Calculations on rhombohedral CoPd (R-3m) with GGA-PBE yield a mean atomic volume of 13.4 Å3/atom.

Calculations on In3GaTeSe3 (P3m1) with PET-OMat-S+D3(BJ) (machine-learned potential) (remark: without LO-TO splitting) yield a highest phonon wavenumber at q = 0 (without LO–TO splitting) of 245 1/cm.